First-principles data

Crystal	Symmetry	Theory	Remark	Energy of mixing from WN and WP in the P-6m2 structure [meV/atom]
W3PN2	No. 155	GGA-PBEsol	doubtful: the cell and its end members may not have kept one structure	262.4